Calculated properties

* amorphous InGaZnO₄ (a-InGaZnO₄), O atom (neighbours Ga at 1.82 Å (which has 4 O), Ga at 1.84 Å (4 O), Ga at 2.01 Å (5 O); 2.35 Å from the defect) at interstitial H (charge -1; as H on metal; nearest metals In at 1.7 Å, Ga at 1.9 Å, Ga at 2.9 Å, In at 3.4 Å and In at 3.5 Å): LAK ΔSCF on r2SCAN geometries (remark: not checked against measurements; a learned potential made the glass; usually not the lowest form at this charge; without the cell's charged background, about 0.2 eV higher per unit of positive charge) ΔBE(O 1s) relative to the O mean in the defect-free film -0.21 eV